Simulation summary

Within r2SCAN ΔSCF on r2SCAN+rVV10 geometries, a surface Si atom (bonded to H and 3 Si; 0.5 Å below the adsorbate-free surface's top heavy atom) beside reacted B2H6 (rearranged) on clean Si(100)-p(2×2) with buckled dimers (surface coverage 0.85 nm⁻²) (remark: its lab check passed, but had no case like this; other products may be lower) is found to have a Si 2p3/2 binding energy (referenced to the vacuum level of the adsorbate-free surface, calibrated to one measured line) of 104.87 eV, an E$_{B}$(Si 2p3/2) − E$_{B}$(substrate Si 2p3/2) of 0.63 eV, a Si 2p3/2 core-level shift excluding final-state screening, relative to the same line of the substrate of 0.48 eV and a relaxation contribution to the Si 2p3/2 chemical shift with respect to the substrate peak of 0.15 eV. Within r2SCAN ΔSCF on r2SCAN+rVV10 geometries, a Si atom (in C2H6Si; bonded to 2 C, and to 2 O of the surface) of the adsorbed product of the step O-H* + O-SiMe2(NMe2)* → (O)2SiMe2* + HNMe2 (earlier: SiMe2(NMe2)2 binds at O-H and loses NMe2 as HNMe2) on amorphous SiO2 with 4.1 OH per nm² (coverage 0.69 per nm²) (remark: its lab check passed, but had no case like this; one small patch, and a learned potential made the glass; the surface is metastable, as it has a lower form; the product may have lower forms) is found to have a Si 2p3/2 binding energy (referenced to the vacuum level of the adsorbate-free surface, calibrated to one measured line) of 107.66 eV, an E$_{B}$(Si 2p3/2) − E$_{B}$(substrate Si 2p3/2) of -1.20 eV, a Si 2p3/2 core-level shift excluding final-state screening, relative to the same line of the substrate of -1.17 eV and a relaxation contribution to the Si 2p3/2 chemical shift with respect to the substrate peak of -0.03 eV.